Simulation summary

crystal, symmetry, case, functional, remark, result
tetragonal Fe2CoPd, "P4/mmm, No. 123", (001)-plane biaxial strain: -3.6%, EAM (force field), -, strain energy 5.415 meV atom⁻¹; average of the two in-plane principal stresses (tension taken as positive) -2.150 GPa
monoclinic Si6Ge5Sn, "Cm, No. 8", [010]–[100] shear strain: +3%, DFT (PBE), -, strain energy 2.934 meV atom⁻¹; shear component of the stress tensor 1.271 GPa
rhombohedral ordered Mg0.5Zn0.5O, "R-3m, No. 166", "-4.5% (0001) biaxial strain, out-of-plane dimension fixed", BLYP, -, strain energy 55.12 meV atom⁻¹; average of the two in-plane principal stresses (tension taken as positive) -20.70 GPa
ordered GeS0.5Se0.5, -, "free-standing 2D crystal, in-plane strain: +2.4%, biaxial", DFT (PBE), -, strain energy 6.105 meV atom⁻¹; mean in-plane stress (σ_xx + σ_yy)/2 (negative in compression) 1.053 N/m
tetragonal ordered Ba0.5Sr0.5HfO3, "P4/mmm, No. 123", (001)-plane biaxial strain: -1.5%, PET-MAD-S 1.6+D3(BJ) (machine-learned potential), -, strain energy 8.490 meV atom⁻¹; average of the two in-plane principal stresses (tension taken as positive) -6.604 GPa
monoclinic Au9HgSn2, "C2, No. 5", (001)-plane biaxial strain: +2%, r2SCAN meta-GGA, doubtful, strain energy 3.184 meV atom⁻¹
Ruddlesden-Popper Sr2TiO4, I4/mmm, +2% biaxial strain in the (110) plane, rigid-ion Morse (force field), -, strain energy 8.507 meV atom⁻¹; average of the two in-plane principal stresses (tension taken as positive) 4.730 GPa
cubic Ni4TiGeO8, "F-43m, No. 216", (111)-plane biaxial strain: +0.75%, PET-OMat-S (machine-learned potential), -, strain energy 1.071 meV atom⁻¹; average of the two in-plane principal stresses (tension taken as positive) 2.163 GPa
Sb2Se2Te, R3m, -1% biaxial strain in the (0001) plane, PBE+D3, -, strain energy 1.539 meV atom⁻¹; average of the two in-plane principal stresses (tension taken as positive) -0.853 GPa
hexagonal scandium nitride, "P6_3/mmc, No. 194", [0001]–[1-100] shear strain: +1.12%, DFT-LDA, -, strain energy 0.690 meV atom⁻¹; shear component of the stress tensor 1.530 GPa
trigonal ordered Ga0.5Al0.5N, "P3m1, No. 156", (0001)-plane biaxial strain: +3%, CHGNet 0.3.0 (machine-learned potential), -, strain energy 17.93 meV atom⁻¹; average of the two in-plane principal stresses (tension taken as positive) 8.554 GPa
Ge3Si3N8, Pm, "+2.4% biaxial strain in the (100) plane, other dimensions held", MACE-MPA-0 (machine-learned potential), -, strain energy 18.29 meV atom⁻¹; average of the two in-plane principal stresses (tension taken as positive) 9.906 GPa
monoclinic FeTaO2Se2, "P2/m, No. 10", uniaxial [001] strain of +1.5%, PET-OMat-S (machine-learned potential), -, strain energy 1.035 meV atom⁻¹; σ_uniaxial (tensile > 0) 1.379 GPa
2H-BaMnO3, P63/mmc, +2% biaxial strain in the (10-10) plane, SevenNet-0 (machine-learned potential), not the ground state, strain energy 5.905 meV atom⁻¹; average of the two in-plane principal stresses (tension taken as positive) 3.156 GPa
rhombohedral Nb5C2N3, "R-3m, No. 166", (10-10)-plane biaxial strain: +1%, PET-OMAD-S (machine-learned potential), -, strain energy 2.848 meV atom⁻¹; average of the two in-plane principal stresses (tension taken as positive) 4.255 GPa
trigonal ordered GaP0.5As0.5, "P3m1, No. 156", (0001)-plane biaxial strain: +2.4%, MACE-MPA-0+D3(BJ) (machine-learned potential), -, strain energy 12.84 meV atom⁻¹; average of the two in-plane principal stresses (tension taken as positive) 3.824 GPa
monoclinic ordered Sn0.25Ge0.625Si0.125, "Pm, No. 6", uniaxial [100] strain of +3%, PET-OMAD-S (machine-learned potential), -, strain energy 5.487 meV atom⁻¹; σ_uniaxial (tensile > 0) 2.305 GPa
rhombohedral ordered AlSb0.5As0.5, "R3m, No. 160", (0001)-plane biaxial strain: -1.6%, WC, doubtful: it includes the strain energy of another functional's geometry, strain energy -2.296 meV atom⁻¹
monoclinic ordered Hf0.25Zr0.25Ti0.5Si, "Pm, No. 6", (001)-plane biaxial strain: +0.5%, PET-OMat-S (machine-learned potential), -, strain energy 0.665 meV atom⁻¹; average of the two in-plane principal stresses (tension taken as positive) 1.302 GPa
Al2PAs, R3m, -2.4% biaxial strain in the (0001) plane, GFN1-xTB (tight binding), -, strain energy 12.04 meV atom⁻¹; average of the two in-plane principal stresses (tension taken as positive) -3.891 GPa
orthorhombic CoAu2Ag, "Pmm2, No. 25", (001)-plane biaxial strain: +1%, EAM (force field), -, strain energy 1.731 meV atom⁻¹; average of the two in-plane principal stresses (tension taken as positive) 1.777 GPa
trigonal ordered ZnS0.75Se0.25, "P3m1, No. 156", (11-20)-plane biaxial strain: +1%, CHGNet 0.3.0 (machine-learned potential), -, strain energy 1.052 meV atom⁻¹; average of the two in-plane principal stresses (tension taken as positive) 0.812 GPa
cubic cesium lithium chromate, "F-43m, No. 216", (111)-plane biaxial strain: +3%, PET-MAD-S 1.6 (machine-learned potential), -, strain energy 6.984 meV atom⁻¹; average of the two in-plane principal stresses (tension taken as positive) 1.964 GPa
tetragonal Ba4Zr2SnPbO12, "I4/mmm, No. 139", [110]–[001] shear strain: +1.12%, SevenNet-l3i5 (machine-learned potential), -, strain energy 0.449 meV atom⁻¹; shear component of the stress tensor 0.832 GPa
trigonal ordered WS0.25Se1.75, "P3m1, No. 156", uniaxial [1-100] strain of +1.2%, GFN1-xTB (tight binding), -, strain energy 1.465 meV atom⁻¹; σ_uniaxial (tensile > 0) 2.081 GPa
trigonal HfZr2S6, "P-3m1, No. 164", [1-100]–[11-20] shear strain: +0.75%, PET-MAD-S 1.6+D3(BJ) (machine-learned potential), -, strain energy 0.210 meV atom⁻¹; shear component of the stress tensor 0.414 GPa
cubic ordered W0.5Mo0.5O3, "Fm-3m, No. 225", uniaxial [111] strain of -0.5%, DFT (PBE), -, strain energy 0.197 meV atom⁻¹; σ_uniaxial (tensile > 0) -0.906 GPa
rutile germania, -, (110)-plane biaxial strain: +2.25%, DFT (PBE), -, strain energy 16.86 meV atom⁻¹; average of the two in-plane principal stresses (tension taken as positive) 11.82 GPa
Pt3TeS2Se3, -, "free-standing 2D crystal, in-plane strain: +2%, biaxial", DFT-LDA, -, strain energy 8.404 meV atom⁻¹; mean in-plane stress (σ_xx + σ_yy)/2 (negative in compression) 1.874 N/m
monoclinic PdNi3Si4, "Pm, No. 6", (100)-plane biaxial strain: +2.25%, GFN1-xTB (tight binding), doubtful: it relaxed to a cell whose proportions differ from the given one's by over 8%, strain energy 4.774 meV atom⁻¹; average of the two in-plane principal stresses (tension taken as positive) 1.745 GPa
trigonal InGaAlP3, "P3m1, No. 156", [0001]–[11-20] shear strain: +4.5%, DFT (PBE), -, strain energy 5.155 meV atom⁻¹; shear component of the stress tensor 1.621 GPa
W2MoO9, Cmmm, +0.75% uniaxial strain along [010], PET-OMat-S (machine-learned potential), -, strain energy 0.847 meV atom⁻¹; σ_uniaxial (tensile > 0) 2.386 GPa